First-principles data

Crystal & Symmetry & Method & Diffusion Monte Carlo correction to the cohesive energy [eV atom⁻¹] \\
\hline
SrAlSiN3 & Cc, No. 9 & diffusion Monte Carlo on cohesion (with LDA's fixed nodes, against r2SCAN) & 0.01 \\